Co₂PtNi (I4/mmm, no. 139)
functional: DFT (PBEsol)
lowest zone-center optical phonon frequency (negative if imaginary): 161.7 cm⁻¹